At the LDA on r2SCAN geometries level, slip along [100] on the (001) plane of rhodium monosilicide in P2$_1$3 (cut between adjacent atomic planes with a spacing of 1.43 Å) (remark: not checked against measurements) shows a unstable stacking fault energy (also relaxed sideways) of 1569 mJ/m².
According to transition-state theory on r2SCAN+rVV10, the reaction Si-O + H2O → Si-OH + H-O of one molecule with one Si-O bond in porous organosilicate glass (SiCOH) with two methyl groups to three Si (modelled as Si27C18O45H54) (at one 1.63 Å bond picked as typical, with the attacked Si bonded to 3 O and 1 C, and the leaving O to 2 Si at an angle of 133° to the bond) (remark: not checked against measurements; the glass is a bond-switching model; no tunnelling or back reaction) has a log10 of the prefactor in s⁻¹ (including the zero-point term, 900 °C) of 12.0.
At the RPBE//r2SCAN+rVV10 level, bare Cu(111) following nitrogen adsorption, 4.6 × 10¹⁴ cm⁻² N added (cell area 0.66 nm²) (remark: a rebuilt layer, which a real surface needn't reach; r2SCAN+rVV10 missed its lab check on level shifts) shows a work function of 4.88 eV and a change in work function from the unmodified surface of 0.22 eV.
At the optB88-vdW//rev-vdW-DF2 level, BBB adsorbed on the (110) facet of Al$_3$Ti with Al as the terminating layer (remark: the same calculation in rev-vdW-DF2 missed its lab check; the surface itself rearranges) shows a formation energy (against BH3(g) and H2(g)) of -1.67 eV.
At the scalar-relativistic ωB97M-V level, an isolated pair of neutral Ge and Br atoms (lowest electronic state found, relative to the separate atoms) (remark: not checked against measurements) shows an interaction energy (0.25 Å apart) of 11325.4 eV, an interaction energy (0.3 Å apart) of 7341.8 eV, an interaction energy (0.35 Å apart) of 4885.2 eV, an interaction energy (0.4 Å apart) of 3412.7 eV, an interaction energy (0.45 Å apart) of 2442.1 eV and an interaction energy (0.5 Å apart) of 1778.1 eV.
According to ωB97M-V/SMD//B3LYP-D4, the first intermediate in the aqueous cleavage of the Al-O bond of Al(OH)2(H2O)-OSi(OH)3 (a cluster model of a silicate of Al) by acetic acid (3 further explicit waters, etchant at 1 mol/L, a path on which the metal first binds the new group; at this point: with the bond whole and a new group other than water on the metal) has a Al-O Wiberg bond order (bond to the leaving group) of 0.56, an intrinsic atomic orbital charge on the central Al of 1.49 e and an intrinsic atomic orbital charge on the leaving O of -1.07 e.
At the DD-PBE0 level, amorphous In-Zn-O (In:Zn = 5:1) containing one interstitial O$_2$ molecule (at a site beside a void where it rests at charge 0 as a triplet O2 molecule, with O bonded to In at 2.64 Å, and O bonded to In at 2.47 Å, Fermi level at the conduction band minimum, against O2 gas) (remark: a learned potential made the glass; not checked against measurements, and a related check on crystals missed; without dispersion; one site in one model; includes a lasting rearrangement of the glass) shows a formation energy (charge -2) of -0.08 eV.
At the rev-vdW-DF2//r2SCAN+rVV10 level, the reaction InMe3 → C3H8In* + H* (by C-H scission, with the H going to the surface's N; InMe3 = trimethylindium) on bare TiN(100) (1.16 nm² cell) (remark: not checked against measurements) shows a reaction energy (from the separated reactants to the adsorbed products) of 0.11 eV.
According to r²SCAN, a Ga atom (bonded to 4 O; 3.94 Å from the defect) at an O vacancy holding one H (charge -1; as H on metal; the missing O was bonded to 1 In and 2 Ga; nearest metals Ga at 1.8 Å, Ga at 2.0 Å, Ga at 2.8 Å, In at 3.0 Å and Zn at 3.3 Å) in amorphous In-Ga-Zn oxide (In:Ga:Zn = 1:3:2) (remark: not checked against measurements; a learned potential made the glass; metals trap two of the electrons, and in HSE06 such forms are almost never as stable as charge +1; includes a lasting rearrangement of the glass; without the cell's charged background, about 0.2 eV higher per unit of positive charge; with the core hole its sign may differ) has an initial-state Ga 1s binding-energy shift (relative to its element's mean in the defect-free film) of 0.20 eV and an initial-state Ga 1s binding-energy shift (relative to the same atom without the defect) of -0.15 eV.
At the ωB97X-D3(BJ) level, gaseous SiH(vinyl) (name: hydrido(vinyl)silicon) shows a Hirshfeld charge on the Si atom of 0.20 e, a Hirshfeld charge on the lone H on the central Si of -0.10 e and a Hirshfeld charge on the vinyl ligand of -0.09 e.
At the GGA-PBEsol level, interstitial Zn in α-quartz SiO2 in P3221 (in the lowest form on its migration path) (remark: not checked against measurements) shows a relaxation volume (charge +2, Fermi level at the valence band top) of 2.8 Å³ and a relaxation volume (charge +2, Fermi level at the conduction band bottom) of 27.8 Å³.
At the r²SCAN level, N at the Ir(111)‖3C-SiC(111) coincidence interface, SiC being Si-terminated (most stable interstitial site, 0.77 nm² per solute atom, 4:3 coincidence of surface unit cells, 30° in-plane rotation, strain in SiC of 1.9% and 1.9%) (remark: not checked against measurements; an idealized interface, with no sites tried inside the SiC) shows a segregation energy from an interstitial site in bulk Ir (negative if bound) of -1.79 eV.